Calculated properties

HSE06 hybrid DFT predicts that the B_Ga–Cd_Ga pair in wurtzite GaN (P6₃mc, No. 186) (charge 0, spin 1/2, about C1 symmetry, nucleus: Cd with 4 N at 2.14 to 2.35 Å, part of the defect, 2.35 Å from the atom with the most spin) (remark: the isotropic part lacks core polarization) has a smallest-magnitude eigenvalue of the ¹¹¹Cd hyperfine tensor A of 281 MHz, an intermediate-magnitude principal value of the ¹¹¹Cd hyperfine tensor of 398 MHz and a cadmium-111 principal hyperfine constant largest in magnitude of 405 MHz. r2SCAN meta-GGA predicts that the S_O–Ti_Hf pair in monoclinic HfO₂ (in its lowest form at each charge) (remark: the supercell may bias an open shell's anisotropy; not checked against measurements) has a strain derivative of the defect formation energy, dE_f/dε, for biaxial tension in the (001) plane, q = -2, EF at the VBM of -311 meV/% and a dE^f/dε under [100] uniaxial tension, charge state -2, EF = EV of -100 meV/%. r2SCAN meta-GGA gives an O atom (bonded to 1 In, 1 Ga and 2 Zn; 2.76 Å from the defect) at an O vacancy holding one H (charge +1; as H on metal; the missing O was bonded to 2 In and 1 Ga; nearest metals Ga at 1.9 Å, In at 2.3 Å, In at 2.3 Å, Zn at 3.0 Å and In at 3.7 Å) in amorphous In-Ga-Zn oxide (In:Ga:Zn = 1:2:1) (remark: not checked against measurements; a learned potential made the glass; without the cell's charged background, about 0.2 eV higher per unit of positive charge; with the core hole its sign may differ) an initial-state O 1s core-level shift (CLS) from the mean O binding energy in the defect-free film of 0.19 eV and an initial-state O 1s core-level binding energy shift relative to the same atom in the defect-free structure of 0.01 eV. HSE06 hybrid DFT gives the point defect Be_C in 4H-SiC (4H polytype, charge +1, spin 3/2, on the quasi-cubic site of C, about C3v symmetry, nucleus: Be with 4 Si at 2.10 to 2.11 Å, part of the defect and with the most spin) (remark: this charge is never the stable one) a ⁹Be isotropic hyperfine interaction constant a of -6.51 MHz, a ⁹Be anisotropic hyperfine parameter b (A∥ = a + 2b) of -0.09 MHz, a beryllium-9 nuclear quadrupole coupling constant (NQCC) of 0.03 MHz, a net spin within the atom's Voronoi cell of 0.983 electrons, a s-orbital spin population in the atom's PAW sphere of 0.020 electrons and a Np↑ − Np↓ in the atom's PAW sphere of 0.490 electrons. DFT (PBEsol) predicts that perovskite LaLuO3 ((110) film at 0% biaxial strain, space group P-1, pseudocubic axes a ≤ b, single domain at 0 K and fixed strain) (remark: not checked against measurements) has an orientationally averaged static dielectric constant of 31.9, a total (electronic + ionic) out-of-plane dielectric constant of 33.8, a static dielectric tensor component εaa of 28.8, a static permittivity εb of 38.0 and a static εr along c of 29.0. ωB97X-D3(BJ) gives gaseous Zr(NMe2)3(SMe)⁺ (doublet, cation of: tris(dimethylamido)(methanethiolato)zirconium) a Hirshfeld partial charge on zirconium of 0.64 e, a Hirshfeld charge of the most electron-rich dimethylamido ligand of 0.00 e, a max. Hirshfeld charge per NMe₂ ligand of 0.40 e, a Hirshfeld partial charge on the methanethiolato ligand of -0.05 e, a net Hirshfeld spin population at the Zr site of -0.01 and a lowest Hirshfeld group spin population among the N(CH3)2 ligands of 0.00. r2SCAN meta-GGA gives an O atom (bonded to 3 In and 1 Zn; 3.99 Å from the defect) at interstitial H (charge -1; as H on metal; nearest metals In at 1.9 Å, In at 1.9 Å, In at 2.5 Å, In at 3.1 Å and In at 3.4 Å) in amorphous In-Zn oxide (In:Zn = 2:1) (remark: not checked against measurements; a learned potential made the glass; the structure isn't a minimum in HSE06; usually not the lowest form at this charge; includes a lasting rearrangement of the glass; without the cell's charged background, about 0.2 eV higher per unit of positive charge; with the core hole its sign may differ) an initial-state O 1s core-level shift (CLS) from the mean O binding energy in the defect-free film of 0.09 eV and an initial-state O 1s core-level binding energy shift relative to the same atom in the defect-free structure of 0.00 eV. LAK ΔSCF on r2SCAN geometries predicts that an O atom (neighbours Zn at 1.93 Å (which has 4 O), Zn at 1.94 Å (3 O), Zn at 2.15 Å (4 O), In at 2.22 Å (5 O); 2.66 Å from the defect) at an O vacancy holding one H (charge +1; as H on metal; the missing O was bonded to 1 In and 3 Zn; nearest metals In at 1.8 Å, Zn at 2.1 Å, Zn at 2.3 Å, Zn at 3.1 Å and Zn at 3.3 Å) in amorphous In-Zn oxide (In:Zn = 1:1) (remark: not checked against measurements; a learned potential made the glass; includes a lasting rearrangement of the glass; without the cell's charged background, about 0.2 eV higher per unit of positive charge) has an O 1s core-level shift (CLS) from the mean O binding energy in the pristine film of 0.14 eV. HSE06 hybrid DFT gives iron substituting for indium near the interface of amorphous HfO₂ on amorphous In₃GaZn₂O₈ (0.7 Å into the amorphous In3GaZn2O8 from interface 2, at a site bonded to 6 O) (remark: one site in one model; shallow levels aren't counted; includes a wider rearrangement of the stack) a q(EF = E_VBM), a-In₃GaZn₂O₈ of 2 e and a most stable charge state when EF lies at the CBM of a-In₃GaZn₂O₈ of 0.00 e. HSE06 hybrid DFT gives N on O's site next to Nb on Zr's site in monoclinic ZrO2 (P21/c) (in its lowest form at each charge) (remark: its two charges lie on unlike sites or axes; not checked against measurements) an E(0/-) - E_VBM of 4.29 eV, a d(ET − EV)/dp, 0/-1 level of 17 meV/GPa and a rate of change with pressure of EC − ET for the (0/-1) level of -20 meV/GPa. DFT (PBEsol) predicts that the band of the Si-O stretch of OH bonded to Si (mixed with the motion of the slab's own bonds; 3 modes per cell) at the reacting site before the step Hf-O-H* + ZnEt2 → Hf-O-ZnEt* + C2H6 (earlier: HfCl4 binds at O-H and loses Cl as HCl, then H2O replaces the grafted group's Cl with OH, releasing HCl (three times)) on (101) surface of α-cristobalite SiO₂ with 4.9 Q³ silanols/nm² (1.6 nm² cell) (remark: not checked against measurements) has a surface-normal component of the infrared intensity per cell of 77 km/mol. r2SCAN meta-GGA predicts that a Zn atom (with a share of the trapped electrons; neighbours O at 2.00, 2.08 and 2.18 Å; nearest metal Zn at 2.53 Å; 1.83 Å from the defect) at an O vacancy holding one H (charge -1; as H on metal; the missing O was bonded to 4 Zn; nearest metals Zn at 1.7 Å, Zn at 1.8 Å, Zn at 1.9 Å, Zn at 2.1 Å and Zn at 3.2 Å) in amorphous In-Zn oxide (In:Zn = 1:5) (remark: such values missed their lab check; a learned potential made the glass; it may ionize in a larger cell; metals trap two of the electrons, and in HSE06 such forms are almost never as stable as charge +1; the sign means little, as η is near 1) has a ⁶⁷Zn quadrupolar coupling constant C_Q of -14.6 MHz and an EFG tensor asymmetry of 0.90. r2SCAN+rVV10 gives a free-standing (101) film of 8 cation layers cut from polar orthorhombic (Pca21) Hf0.5Zr0.5O2 (polar axis c, Hf and Zr in alternate planes, with 1 HF taken up on each face per 37 Å² cell) (remark: not checked against measurements; it may have no barrier to the lower form; only metastable) a separation of cation layers 1 and 2 (layer 1 at the face with positive polarization charge) of 1.511 Å, a separation of cation layers 2 and 3 (layer 1 at the face with positive polarization charge) of 1.942 Å, a separation of cation layers 3 and 4 (layer 1 at the face with positive polarization charge) of 1.787 Å, a separation of cation layers 4 and 5 (layer 1 at the face with positive polarization charge) of 1.859 Å, a separation of cation layers 5 and 6 (layer 1 at the face with positive polarization charge) of 1.833 Å and a separation of cation layers 6 and 7 (layer 1 at the face with positive polarization charge) of 1.904 Å. HSE06 ΔSCF on r2SCAN+rVV10 geometries predicts that a surface Ga atom (bonded to 3 O, and to N of the adsorbate; 1.4 Å below the adsorbate-free surface's top heavy atom) beside the adsorbed product of the step O-H* + O-Hf(NEtMe)3* → (O)2Hf(NEtMe)2* + HNEtMe (earlier: Hf(NEtMe)4 binds at O-H and loses NEtMe as HNEtMe) on amorphous InGaZnO4 with 6.9 OH per nm² (coverage 0.86 per nm²) (remark: its lab check passed, but had no case like this; one small patch, and a learned potential made the glass; the surface is metastable, as it has a lower form; the product may have lower forms) has a binding energy offset of the gallium 2p3/2 photoemission peak from the substrate's own peak of 1.02 eV. r2SCAN on HSE06 geometries gives the Ge_Al–Zn_Al pair in wurtzite AlN (charge -1, spin 1/2, about C1 symmetry, nucleus: Ge with 4 N at 1.90 to 2.00 Å, part of the defect and with the most spin) (remark: this charge is never the stable one) an e²qQ/h of ⁷³Ge of 39.4 MHz and a net spin within the atom's Voronoi cell of 0.273 electrons. r2SCAN meta-GGA predicts that interstitial hydrogen near the interface between GeO₂ and Ge(001) (0.3 Å into the amorphous GeO2 from interface 1, bonded to 1 O at charge +1, bonded to 1 Ge at charge -1) (remark: one site in one model; includes a wider rearrangement of the stack; the H stays a proton, with its electrons on the stack's own atoms; not converged with the cell's size; the same calculation in HSE06 missed its lab check) has a disproportionation energy U_eff for 2 D^q → D^(q+1) + D^(q−1), q = 0 of -0.98 eV. r2SCAN on HSE06 geometries predicts that the Te_P–Hᵢ pair in zincblende GaP (charge +1, spin 1/2, about Cs symmetry, nucleus: P with 1 H at 1.50 Å and 4 Ga at 2.36 to 2.62 Å, 2.62 Å from the atom with the most spin) (remark: this charge is never the stable one; the isotropic part lacks core polarization) has a ³¹P isotropic hyperfine interaction a_iso of 90.9 MHz and a b(³¹P) (A∥ = a + 2b) of -13.3 MHz. r2SCAN-D4/SMD//B3LYP-D4 gives the aqueous oxidation of the Ge-Si bond of Ge(OH)-Si at a corner of a ten-atom cage cut from silicon and capped with H, as on a (111) face, with Si elsewhere (a cluster model of SiGe) by peracetic acid (3 further explicit waters, etchant at 1 mol/L, multistep oxidation) (remark: this method missed its lab check) a reactant-complex free energy at 25 °C, referenced to the free reactants of 14.3 kJ/mol, a ΔG of TS1 for Si-O bond formation at 25 °C with respect to the separate reactants of 68.8 kJ/mol, a relative Gibbs energy of the intermediate (bond unbroken, 25 °C, separated reactants = 0) of 43.1 kJ/mol, a Gibbs energy of the second transition state relative to the separated reactants (Ge-O forms, Ge-Si breaks and O-O breaks, 25 °C) of 35.0 kJ/mol and a relative free energy of the product complex (PC) at 25 °C, with the sum of the isolated reactants set to zero of -400.0 kJ/mol. r2SCAN meta-GGA gives an additional F atom in a-Ta₃₆Si₁₄N₅₀ (in one cell, at the highest saddle of the easiest endless path, with nearby atoms Si 2.05, Ta 2.23, Ta 2.23, N 2.27, Ta 2.57 Å away, without zero-point energy) (remark: not checked against measurements; a cell of the glass isn't fully settled; the settled glass's own saddles weren't calculated, which makes the barrier unsure; for H in metallic glasses such barriers are mostly above the measured ones; a learned potential made the glass) a permeation activation energy (per atom, referenced to gas-phase F₂) of -1.26 eV. r2SCAN+rVV10//rev-vdW-DF2 gives NbI₅* → NbI₄* + I* on the Si-terminated NbSi₂(101̄2) surface with 6.5 CH₃/nm² preadsorbed (1.53 nm² cell) (remark: the same calculation in rev-vdW-DF2 missed its lab check on clean surfaces' barriers; the barrier may be far too high, as the path may not begin at the reactant's lowest pose; the surface itself rearranges; the layer rearranges into a higher form than its reference, and a lower one may exist; may include a further rebuilding of the surface; it binds differently on the clean surface) a change in apparent activation energy relative to the clean surface, both measured from the gas phase of 4.53 eV. HSE06 on r2SCAN geometries gives an O atom (bonded to 2 In and 1 Ga; to 2 In and 2 Ga without the defect; 3.78 Å from the defect) at interstitial H (charge -1; as H on metal; nearest metals In at 1.8 Å, In at 3.0 Å, Ga at 3.1 Å, Ga at 3.2 Å and Ga at 3.2 Å) in amorphous In-Ga-Zn-O (In:Ga:Zn = 1:4:1) (remark: such values missed their lab check; a learned potential made the glass; usually not the lowest form at this charge; includes a lasting rearrangement of the glass; the sign means little, as η is near 1) a ¹⁷O quadrupolar coupling constant C_Q of 2.81 MHz. ωB97M-V/SMD//B3LYP-D4 predicts that the aqueous oxidation of the Ge-Ge bond of GeH(OH)2-GeH3 (a cluster model of germanium) by ClO⁻ (3 further explicit waters, etchant at 1 mol/L, multistep oxidation) (remark: this method missed its lab check; no saddle was found, so a constrained structure stands in for it; in ωB97M-V/SMD it lies below a neighboring minimum, so is no barrier from that side) has a ΔG of TS1 for Ge-O bond formation at 25 °C with respect to the separate reactants of 32.6 kJ/mol. rev-vdW-DF2 predicts that Pt(CH₃)₂(CO)₂ adsorbed on silicon-terminated PtSi(011) (lattice axes b < a < c) with a precoverage of 17.7 Pt per nm² (1.58 nm² cell) (remark: this method missed its lab check on clean surfaces; an adsorbed state may be short-lived; it may split as it lands) has an adsorption energy (negative values indicate binding) of -2.49 eV. PBE0-D3(BJ)//ωB97X-D3(BJ) gives Cl⁺ fragment ion production via e⁻ + VCl₃(NiPr₂) → VCl₂(NiPr₂) + Cl⁺ + 2e⁻ in the gas phase (remark: not checked against measurements) a thermodynamic threshold (T = 0 K) of 16.25 eV. r2SCAN meta-GGA gives the point defect Co_Al in Ru₂Al₃ (I4/mmm, No. 139) (the lowest of the inequivalent sites) a partial charge on cobalt from Bader analysis of -0.32 e, a Co magnetic moment of 1.94 μB, a V_rel of -2.1 Å^3, a closest Co-Ru contact of 2.54 Å and a closest Co-Al contact of 2.59 Å. RPBE ΔSCF on r2SCAN+rVV10 geometries gives an I atom (bonded to H, and to Ti of the surface) of intact adsorbed HI on pristine TiN(100) (coverage 0.86 per nm²) (remark: not checked against measurements; at best metastable, as a reacted form is lower) an I 3d5/2 binding energy shift relative to I bonded to H in gas-phase HI (work function of the adsorbate-free surface added) of -3.74 eV. non-spin-polarized r2SCAN+rVV10//rev-vdW-DF2 gives the reaction CH3C(CH3)NCHCHN* → CH3C(CH2)NCHCHN* + H* on NiAl(100) (remark: the same calculation in rev-vdW-DF2 missed its lab check; these minima needn't be the lowest) an intrinsic forward barrier from the minimum immediately before the transition state of 0.680 eV and an Ea,rev from the local minimum directly following the TS of 0.508 eV. HSE06 hybrid DFT predicts that an O vacancy with added N near the Al₂O₃/In₀.₅Ga₀.₅As(110) interface (0.3 Å into the amorphous Al2O3 from interface 1, the upper (110) face of In0.5Ga0.5As against Al2O3) (remark: one site in one model) has a net spin polarization N↑ − N↓ in charge state 0 of 1 μB, a d(N–Al), shortest bond of the N atom, q = 0 of 1.769 Å, an IAO charge of the N atom, charge state 0 of -1.07 e and a largest atomic Hirshfeld spin population, on As, charge state 0 of 0.65 μB. r2SCAN meta-GGA gives an added Si atom in NbB2 (P6/mmm) (having taken the site of one B, which it pushed off) a Si magnetic moment of 0 μB, a V_rel of 19.2 Å^3 and a closest Si-B contact of 1.95 Å. r2SCAN meta-GGA gives a Zn atom (bonded to 4 O at 1.92 to 2.01 Å) in amorphous gallium-zinc oxide (2:1 Ga:Zn) (defect-free, quenched sample 8) (remark: such values missed their lab check; a learned potential made the glass) a ⁶⁷Zn quadrupolar coupling constant C_Q of 20.3 MHz and an EFG tensor asymmetry of 0.22. r2SCAN+rVV10 on rev-vdW-DF2 geometries gives an ordered monolayer of the alcohol C18H38O (R-OH → RO* + H*, R = octadecyl, H* on a surface anion) on bare α-Al₂O₃(11̄02) slab (remark: not checked against measurements; a small difference, which magnifies errors) a differential reaction energy per molecule from 2.74 to 4.11 molecules/nm² (negative = favorable) of -3.9 eV. r2SCAN ΔSCF predicts that a Ti atom (bonded to 1 C at 2.09 Å and 5 N at 2.10 to 2.17 Å; bonded to the added C; 2.3 Å into the electrode from the electrode's outer plane that the polarization points towards) at C on N's site (1.1 Å into the electrode from the electrode's outer plane that the polarization points towards) in a stack of orthorhombic Hf₀.₅Zr₀.₅O₂ sandwiched between two TiN(111) electrodes with 5.6 extra O/nm² (remark: atoms' shifts narrowly missed their lab check; one small model of the interface; the oxide has a head-to-head domain wall) has a Ti 2p3/2 BE (vs. EF, calibrated to one measured line) of 455.08 eV and a Ti 2p XPS peak shift on the binding-energy scale, measured from the mean position inside the defect-free electrode of -0.07 eV.